First-principles data

ωB97X-D3(BJ) gives gaseous MgCpPh⁻ (doublet, anion of: (cyclopentadienyl)(phenyl)magnesium) a Hirshfeld atomic charge of Mg of 0.13 e, a Cp ligand charge (Hirshfeld) of -0.55 e, a Hirshfeld group charge of Ph of -0.58 e, a Hirshfeld spin population on the Mg atom of 0.70, a sum of Hirshfeld atomic spin populations over the Cp ligand of 0.16 and a Hirshfeld spin population of the Ph ligand of 0.15.